Simulation summary

r2SCAN run on monoclinic Pt2FeNi2Si2 in C2/m, up-up-down magnetic order (remark: doubtful) finished: energy relative to the parallel start = 8.959 meV per Fe atom
PBEsol run on K2NiF4-type Sr2FeO4, up-up-down-down antiferromagnetic order (remark: doubtful) finished: energy relative to the parallel start = 89.02 meV per Fe atom
HSE06 run on SrFeBi2O6 in R3, spins 120° spiral (remark: doubtful: the k-mesh, or the interpolation on it, may be too coarse) finished: energy relative to the parallel start = 0.516 meV per Fe atom
r2SCAN run on tetragonal FePdSb in P4/nmm, 90° spin spiral (remark: doubtful) finished: energy relative to the parallel start = 151.9 meV per Fe atom
r2SCAN run on Fe3Ge2 in R-3m, spins 120° order (remark: doubtful) finished: energy relative to the parallel start = 300.6 meV per Fe atom
r2SCAN run on FeRhPd2 in P4/mmm, spins up-up-down (remark: doubtful) finished: energy relative to the parallel start = 143.1 meV per Fe atom
LDA run on Na2Fe2OSe2 in I4/mmm, spins up-up-down-down (remark: doubtful) finished: energy relative to the parallel start = -3.339 meV per Fe atom
PBEsol run on hcp iron, 120° spin spiral finished: energy relative to the parallel start = -0.024 meV per Fe atom
BLYP run on tetragonal MgFeSn in P4/nmm, up-up-down-down antiferromagnetic order (remark: doubtful) finished: energy relative to the parallel start = 60.77 meV per Fe atom
HSE06 run on cubic KFeO3 in Pm-3m, up-up-down magnetic order (remark: doubtful) finished: energy relative to the parallel start = 396.5 meV per Fe atom
LDA run on rhombohedral Zr2FeAl3 in R-3m, up-up-down-down antiferromagnetic order (remark: doubtful) finished: energy relative to the parallel start = 0.916 meV per Fe atom
PBEsol run on hexagonal Fe3N (triiron nitride) in P6_322, moments alternating up-down-up-down (remark: doubtful) finished: energy relative to the parallel start = 143.3 meV per Fe atom
r2SCAN run on monoclinic PdFe2Te4 in C2/m, moments alternating up-down-up-down (remark: doubtful) finished: energy relative to the parallel start = -38.01 meV per Fe atom
HSE06 run on tetragonal SrMoFeP2 in I-4m2, 120° spin spiral (remark: doubtful) finished: energy relative to the parallel start = 23.98 meV per Fe atom
LDA run on tetragonal BaFeO2H in P4/mmm, up-up-down magnetic order (remark: doubtful) finished: energy relative to the parallel start = -61.75 meV per Fe atom
r2SCAN run on cubic TiFe4Ir in F-43m, tetrahedral spin order (remark: doubtful) finished: energy relative to the parallel start = 312.3 meV per Fe atom